Computed values

| crystal | space group | theory | modulus of elasticity in shear [GPa] | elastic modulus [GPa] |
|---|---|---|---|---|
| Cu2MgO4 | P2/c | r2SCAN meta-GGA | 50 | 127 |
| Mn2CoB2 | Cmmm | r2SCAN meta-GGA | 162 | 391 |
| Nb<sub>5</sub>N<sub>6</sub> | P6<sub>3</sub>/mcm | DFT (PBEsol) | 170 | 429 |
| TiV<sub>2</sub>O<sub>6</sub> | Pnnm | r2SCAN+U | 125 | 319 |